Q: What does DFT-r2SCAN give for a neutral Mg vacancy in Mg6Pt (Cmcm)?
A: The vacancy-induced change in total magnetic moment is 0.00 μB.

Task: estimate the DFT-r2SCAN result for a neutral Ni vacancy in HfNi2Ir (P4/mmm).
Answer: vacancy-induced change in total magnetic moment -0.60 μB

Q: What does DFT-HSE06 give for a neutral missing O atom in thortveitite (scandium disilicate) (C2/m)?
A: The vacancy-induced change in total magnetic moment is 0.00 μB.

Task: estimate the r2SCAN+rVV10 result for a neutral missing S atom in beta-tin(II) sulfide.
Answer: vacancy-induced change in total magnetic moment 0.00 μB

Task: estimate the DFT-r2SCAN result for a neutral missing Pt atom in MgCu2-type BaPt2.
Answer: vacancy-induced change in total magnetic moment 0.00 μB

Q: What does DFT-r2SCAN give for a neutral missing O atom in PbTi2O6 (C2/m)?
A: The vacancy-induced change in total magnetic moment is 0.00 μB.

Q: What does DFT-r2SCAN give for a neutral missing Pt atom in Li4PtIn (P6/mmm)?
A: The vacancy-induced change in total magnetic moment is 0.00 μB.

Q: What does r2SCAN+rVV10 give for a neutral Te vacancy in AgCuInGaTe4 (I-4)?
A: The vacancy-induced change in total magnetic moment is 0.00 μB.

Q: What does r2SCAN+rVV10 give for a neutral missing Se atom in CsLaCdSe3 (Cmcm)?
A: The vacancy-induced change in total magnetic moment is 0.00 μB.

Task: estimate the r2SCAN+U result for a neutral O vacancy in Mn2VO3(PO4) (Cm).
Answer: vacancy-induced change in total magnetic moment 2 μB

Q: What does DFT-r2SCAN give for a neutral missing N atom in Zr3AgN (Cmcm)?
A: The vacancy-induced change in total magnetic moment is 0.00 μB.

Q: What does DFT-r2SCAN give for a neutral Cu vacancy in Cu2CdSiSe4 (Pmn21)?
A: The vacancy-induced change in total magnetic moment is 0.00 μB.

Q: What does r2SCAN+rVV10 give for a neutral missing I atom in Tl4SnI6 (Pbam)?
A: The vacancy-induced change in total magnetic moment is 1 μB.

Task: estimate the DFT-r2SCAN result for a neutral Sc vacancy in Sc2Ti2O7 (C2/m).
Answer: vacancy-induced change in total magnetic moment 1 μB

Task: estimate the r2SCAN+rVV10 result for a neutral missing Te atom in Ag2HgSnTe4 (I-42m).
Answer: vacancy-induced change in total magnetic moment 0.00 μB

Task: estimate the DFT-r2SCAN result for a neutral missing S atom in silver thioarsenate (Pmn2_1).
Answer: vacancy-induced change in total magnetic moment 0.00 μB